First-principles data

At the hybrid DFT (HSE06) level, KMg2Cd2P3 [R-3m] shows a volume of 23.9 Å³ per atom.
At the AK13 level, tetragonal Rb2CaMgSb2 [P-4m2, #115] shows a CBM effective mass of 0.39 mₑ.
According to optB88-vdW, cubic LiScRhSb [F-43m, #216] has a Voigt-Reuss-Hill Poisson ratio ν_VRH of 0.295, a longitudinal sound speed in the polycrystalline material of 5.048 km/s, a transverse sound velocity vt of the polycrystalline aggregate of 2.724 km/s and a θD from elastic constants of 352.7 K.
At the B3LYP+SOC level, monoclinic ordered CdSnAs0.5Sb1.5 [C2, #5] (+1.5% uniaxial strain along [100]) (remark: doubtful: the k-points may have missed a band edge, or a crossing of bands) shows a calculated bandgap energy of 0.38 eV.
According to optB88-vdW, TiMg [P4/nmm] has a DOS within ~0.2 eV of EF of 0.603 states/eV per atom.
At the hybrid DFT (HSE06) level, tetragonal CaMgSe2 [P4/mmm, #123] (remark: doubtful: it includes the strain energy of another functional's geometry) shows a ΔEf of -1.74 eV/atom.
According to DFT (r2SCAN), tetragonal TaPd [P4/nmm, #129] has a ΔEf of -0.37 eV/atom.
At the DFT (PBEsol) level, orthorhombic TaVSn [Imma, #74] shows a B0 of 174 GPa.
According to DFT (r2SCAN), CdInAsS [R3m] (on the lattice of CdInPS) (remark: without LO-TO splitting) has a highest-frequency Γ mode without LO–TO splitting of 295 cm⁻¹.
At the hybrid DFT (HSE06) level, LuZr3N4 [Pm-3m] shows a calculated bandgap energy of 0.00 eV.
At the rVV10 level, monoclinic La2ScSbTe6 [Cm, #8] shows a ΔEf of -1.03 eV/atom.
According to r²SCAN+D4, rhombohedral ordered In0.6Ga0.4P0.4Sb0.6 [R3m, #160] (-0.5% uniaxial strain along [0001]) has a strain energy per atom of 0.220 meV/atom and an applied uniaxial stress (σ > 0 for tension) of -0.497 GPa.
At the DFT (PBEsol) level, tetragonal digallium pentatelluride [I4/m, #87] (-1.2% uniaxial strain along [001]) (remark: doubtful) shows a static dielectric constant of 25.4.
At the hybrid DFT (HSE06) level, Sr2SiF8 [C2/m] shows a calculated lowest direct bandgap of 8.901 eV.
At the r²SCAN+SOC level, TiVC [Pmn21] shows a ΔEf of -0.68 eV/atom.
According to DFT (r2SCAN), rhombohedral Sr4Te3 [R-3m, #166] (+1% uniaxial strain along [11-20]) has a c of 45.93 angstrom, a crystallographic density Dx of 4.174 g/cm^3, a ⟨dNN⟩ of 3.332 angstrom, a shortest Te–neighbor distance in the first coordination shell of 3.325 angstrom, a longest Te–neighbour distance in the first coordination sphere of 3.353 angstrom and a strain averaged over the two transverse directions of -0.256 %.
At the hybrid DFT (HSE06) level, rhombohedral CsClF6 [R-3m, #166] (-1% uniaxial strain along [11-20]) shows a volume of 19.2 Å³ per atom.
According to DFT (r2SCAN), L21 CrCo2Al (+2% biaxial strain in the (001) plane) (remark: without LO-TO splitting) has a highest-frequency Γ mode without LO–TO splitting of 363 cm⁻¹.
According to DFT (r2SCAN), orthorhombic IrRuCu2Al4 [Cmm2, #35] has a bulk resistivity at room temperature of 20.6 μΩ-cm.
At the hybrid DFT (HSE06) level, Cd4HgZnTe6 [P3m1] shows a wavenumber of the lowest-lying optical phonon at the Brillouin zone centre (negative if imaginary) of 18.36 cm⁻¹.
At the r²SCAN+D3(BJ) level, CdI2-type vanadium(IV) telluride shows a magnetic moment per atom of 0.42 μB per atom.
According to DFT (r2SCAN), tetragonal FePdP [P4/nmm, #129] has a volume of 12.7 Å³ per atom.
According to DFT (PBEsol), tetragonal MoNiAu2 [P4mm, #99] has a direction-averaged ρλ of 9.219 10⁻¹⁶ Ω m², an in-plane ρ0 × λ (⊥ c) of 8.105 10⁻¹⁶ Ω m², a (ρλ)_c of 12.71 10⁻¹⁶ Ω m², a Voigt-Reuss-Hill Poisson ratio ν_VRH of 0.364, a longitudinal sound speed in the polycrystalline material of 4.373 km/s and a transverse sound velocity vt of the polycrystalline aggregate of 2.021 km/s.
At the DFT (r2SCAN) level, D1a WNi4 shows a DOS within ~0.2 eV of EF of 0.873 states/eV per atom.
At the SevenNet-l3i5 (machine-learned potential) level, CrCdGaF6 [P312] shows a B0 of 30 GPa.
At the hybrid DFT (HSE06) level, triclinic silver bismuth tungstate [P-1, #2] shows a CBM effective mass of 0.92 mₑ.
At the DFT (LDA) level, cubic titanium monocarbide (+1.5% uniaxial strain along [110]) shows a calculated bandgap energy of 0.00 eV.
According to DFT (r2SCAN), rhombohedral Ba3In4O9 [R3, #146] has a static dielectric constant of 22.5.
According to DFT (PBEsol), trigonal ordered Hg0.25Zn0.75Se0.75Te0.25 [P3m1, #156] has an elastic stiffness coefficient c44 of 18.59 GPa, a Voigt-Reuss-Hill Poisson ratio ν_VRH of 0.325, a longitudinal sound speed in the polycrystalline material of 3.692 km/s, a transverse sound velocity vt of the polycrystalline aggregate of 1.878 km/s and a θD from elastic constants of 213.5 K.
At the DFT (r2SCAN) level, Ag2HgSnTe4 [I-42m] shows a wavenumber of the lowest-lying optical phonon at the Brillouin zone centre (negative if imaginary) of 21.99 cm⁻¹.
According to PET-OMat-S (machine-learned potential), BaScCuTe3 [P21/m] (remark: without LO-TO splitting) has a highest-frequency Γ mode without LO–TO splitting of 218 cm⁻¹.
At the DFT (r2SCAN) level, tetragonal MgAg2GeS4 [P-42m, #111] shows a calculated bandgap energy of 0.92 eV.